Within rSCAN, CaPbS₂ (No. 166) is found to have a mean electron effective mass of 0.30 electron masses. a fluorite-type AuGa₂(111) slab (7.0 Å thick) was studied in PBEsol, where its mean distance to the nearest neighbour equals 2.608 Å, its distance between the film's outermost nuclei equals 5.029 Å and its shortest distance between two atoms equals 2.592 Å. Within LDA, rock salt yttrium(II) oxide is found to have a density of states within about 0.2 eV of the Fermi level of 0.404 states/eV per atom and a mean Fermi velocity of 8.473 10⁵ m/s. Within PET-MAD-S 1.6 (machine-learned potential), Al_Si (site 1 of 3) in SiGe (No. 44) (1 out of 15) is found to have a substitution energy of 0.25 eV. Within rev-vdW-DF2, a (11-20) film of NiAl (about 8 Å thick ({110} on the underlying cubic axes), with Sn for the outermost Al) is found to have a density of states within about 0.2 eV of the Fermi level of 0.699 states/eV per atom. Within PBEsol, Y₂PdNiBi₂ (No. 160) is found to have a lattice constant a of 4.603 Å and a lattice constant c of 22.55 Å. Within r2SCAN, a (100)-cut slab of InGaO₃ (film thickness ~13 Å, plane indexed on the ordered lattice, Al replacing the outermost In atoms) is found to have an electron affinity of 4.21 eV. Within PET-OMat-S (machine-learned potential), a neutral K-on-Bi antisite in KBi2 (Fd-3m) (24-atom cell, Bi-rich) is found to have a formation energy of 1.00 eV. Within MACE-MPA-0 (machine-learned potential), neutral Va_N in TaWN₂ (No. 44) (relative to the pure elements, supercell of 32 atoms) is found to have a formation energy of 2.19 eV. Within PBEsol, neutral Va_N (next to 2 Al and 4 Sc) in ScAlN₂ (No. 12) (24-atom host supercell) is found to have a computed widest gap near the Fermi level of 0.232 eV and a computed gap between filled and empty levels of 0.000 eV. Neutral Cuᵢ in MoSiC₂ (No. 186) (relative to the pure elements, supercell of 32 atoms) was studied in LDA (remark: doubtful: it includes the strain energy of another functional's geometry), where its formation energy equals 0.69 eV. SnZn3Hf4O12 (Im-3) was studied in SevenNet-l3i5 (machine-learned potential), where its formation energy equals -2.57 eV per atom. The (111) surface of PbF2 (Fm-3m) (3.4 Å film) was studied in PBEsol, where its electron affinity equals 3.20 eV. Neutral Va_C (site 3 of 3) in Si₇C₃ (No. 8) (30-atom host supercell) was studied in LAK, where its density of states within about 0.4 eV of the Fermi level equals 0.168 states/eV per atom. A (010)-cut slab of SiO₂ (silicon(IV) oxide) (with a thickness of about 9 Å) was studied in LDA, where its electron affinity equals 5.35 eV. Si substituting for Bi in LuNiBi (I-4m2) (under -1% of biaxial strain in the (001) plane, 1 in 8) was studied in PBEsol, where its substitution energy equals 0.06 eV.